Crystal, Space group, Case, Method, DOS within ~0.4 eV of EF [states/eV per atom]
Fe2P-type GePt2, -, -, HSE03, 0.205
La2Pt3AgGe4, C222, "Sb substituting for Ge (site 3 of 3), 1 in 12", r²SCAN, 0.402
Ca2Rh3PtSn4, P-4m2, "neutral Ca vacancy, 30-atom cell", r²SCAN, 0.529
AsCuGeZr, P4/nmm, "Zn_Cu, on 1 of 8 sublattice sites", GGA-PBEsol, 0.259
hafnium iridium antimonide (HfIrSb), P-42m, -, HSE, 0.130
tantalum silicide (Ta2Si), I4/mcm, "Li_Ta, on 1 of 16 sublattice sites", r²SCAN, 0.511
tantalum niobium vanadium carbide (TaNb3V2C3), P3m1, -, v2-sregTM, 0.507
nickel germanide (Ni2Ge), P6_3/mmc, "Au_Ni (14-fold site), on 1 of 24 sublattice sites", r2SCAN+rVV10, 0.537